DFT results

[HSE06 + spin-orbit coupling] KBrF4 (space group I4/mcm), negative charge carriers (e⁻): Seebeck coefficient at 300 K (doping 1e+18 per cm³) = -529 μV/K, Seebeck coefficient at 300 K (doping 1e+19 per cm³) = -332 μV/K, Seebeck coefficient at 300 K (doping 1e+20 per cm³) = -152 μV/K, Seebeck coefficient at 300 K (doping 1e+21 per cm³) = -44 μV/K
[r2SCAN+U] CuNi3O4 (space group Cmmm): isochoric specific heat at 298 K = 0.535 J/(g K)
[DFT-HSE06] PrAlH6 (space group R-3m), negative charge carriers (e⁻): Seebeck coefficient at 300 K (doping 1e+18 per cm³) = -375 μV/K, Seebeck coefficient at 300 K (doping 1e+19 per cm³) = -195 μV/K, Seebeck coefficient at 300 K (doping 1e+20 per cm³) = -114 μV/K, Seebeck coefficient at 300 K (doping 1e+21 per cm³) = -42 μV/K
[r2SCAN+rVV10] Ba(OH)2·H2O (space group Pmc21): energy of formation = -1.7 eV per atom [observed: Ba(OH)2(H2O) (phase not stated): formation enthalpy -299 kcal/mol (298 K)]
[DFT-r2SCAN] Ti3RuO8 (space group Immm), O 1s, reference: IrO2, in space group 136: binding energy from the Fermi level = 529.26 eV, binding energy shift = -0.74 eV, initial state part of the shift = -1.24 eV, screening part of the shift = 0.50 eV
[DFT-r2SCAN] CuAu-ordered Ga2SbAs (space group P-4m2): rms displacement along one axis (Ga, 0 K) = 4.4 pm, rms displacement along one axis (Ga, 300 K) = 9.9 pm, rms displacement along one axis (As, 0 K) = 4.1 pm, rms displacement along one axis (As, 300 K) = 9.0 pm, rms displacement along one axis (Sb, 0 K) = 3.7 pm, rms displacement along one axis (Sb, 300 K) = 9.1 pm
[r2SCAN+rVV10] Fe2TaTe3 (space group P2_1/m): highest phonon frequency = 284 cm-1, mean phonon frequency = 143 cm-1, Debye temperature of the mean phonon frequency = 275 K, widest phonon gap = 11 cm-1, zero point energy = 26.6 meV/atom, isochoric specific heat at 298 K = 0.211 J/(g K)
[HSE06 + spin-orbit coupling] SrAl2S4 (space group Fddd), holes in the valence band: Seebeck coefficient at 900 K (doping 1e+18 per cm³) = 730 μV/K, Seebeck coefficient at 900 K (doping 1e+19 per cm³) = 532 μV/K, Seebeck coefficient at 900 K (doping 1e+20 per cm³) = 334 μV/K, Seebeck coefficient at 900 K (doping 1e+21 per cm³) = 139 μV/K